GGA-PBEsol gives an α-In2Se3-type monolayer of Ga2S3 at the transition state of uniform reversal with its dipole like the polar form's (the polar form is taken with its fourfold metal below and sixfold above, in an applied vertical field D/ε0, positive upward, atoms held fixed) (remark: not checked against measurements) a total energy referenced to the polar configuration, both at 2 V/nm of 101.71 meV per 5-atom cell.

GGA-PBEsol predicts that an α-In2Se3-type monolayer of In2S3 at the transition state of uniform reversal with its dipole like the polar form's (the polar form is taken with its fourfold metal below and sixfold above, in an applied vertical field D/ε0, positive upward, atoms held fixed) (remark: not checked against measurements) has a total energy referenced to the polar configuration, both at 2 V/nm of 24.60 meV per 5-atom cell.